Calculated properties

At the DFT (r2SCAN) level, the (111) surface of Cr2P (Pnma) shows a work function of 3.72 eV.

According to DFT (r2SCAN), the (212) surface of Mn2FeRu (P4/mmm) has a work function of 4.24 eV.

According to DFT (r2SCAN), the (310) surface of Nb3Te (Pm-3n) has a work function of 3.83 eV.

At the DFT (r2SCAN) level, the (211) facet of Co$_{2}$Si (dicobalt silicide) (I4/mcm, no. 140) shows a work function of 4.69 eV.